O vacancy holding two H in amorphous In-Ga-Zn oxide (In:Ga:Zn = 1:4:1), Fermi level at the conduction-band minimum, relative to ½O2 and ½H2 | DFT-r2SCAN (remark: a learned potential made the glass; not checked against measurements) | standard deviation over sites of the formation energy (charge +2): 0.49 eV | standard deviation over sites of the formation energy (charge 0): 0.32 eV
V_O containing one H in amorphous In_1Ga_2Zn_1O_x, Fermi level at the conduction-band minimum, relative to ½O2 and ½H2 | HSE06 (relaxed in HSE06) (remark: a learned potential made the glass; not checked against measurements) | standard deviation over sites of the formation energy (charge +1): 0.32 eV